DFT results

1. (2×1)-reconstructed Si(100) surface with each dimer atom capped by a single H, band of the twist of CH2 bonded to C and Si (mixed with the rock of CH3 bonded to C; the higher in wavenumber of 2 such; one mode per cell) at the reacting site after the step Si-H* + Si(nPr)Cl3 → Si-Si(nPr)Cl2* + HCl, 1.2 nm² cell: r2SCAN+rVV10 (remark: the product may have lower forms) harmonic wavenumber 1225 cm-1, harmonic wavenumber with D in place of H 994 cm-1